DFT results

| formula | method | remark | result |
|---|---|---|---|
| molecular O2 at an interstitial site in a-InGaZnO4 with a reduced density of 5.24 g/cm³ | HSE | a learned potential made the glass; not checked against measurements, and a related check on crystals missed | site-to-site spread (1σ) in the 0/-2 transition level for sites next to voids 0.19 eV; site-to-site spread (1σ) in the 0/-1 transition level for sites next to voids 0.29 eV; site-to-site spread (1σ) in the -1/-2 transition level for sites next to voids 0.30 eV |
| (O2)_i in a-InZnO (In:Zn = 1:1) | HSE | a learned potential made the glass; not checked against measurements, and a related check on crystals missed; the sites that gave a value needn't be typical | site-to-site spread (1σ) in the 0/-1 transition level for sites next to voids 0.35 eV |